formula; space group; case; theory; remark; principal ²⁹Si hyperfine value (smallest in size) [MHz]; principal ²⁹Si hyperfine value (middle in size) [MHz]; principal ²⁹Si hyperfine value (largest in size) [MHz]
diamond cubic Si; Fd-3m; Ag on Si's site next to interstitial H, charge +1, spin 1/2, about C1 symmetry, nucleus: Si with 3 Si at 2.31 to 2.38 Å and 1 Ag at 2.40 Å, 4.16 Å from the atom with the most spin; hybrid DFT (HSE06); the isotropic part lacks core polarization; -9.10; -10.0; -46.5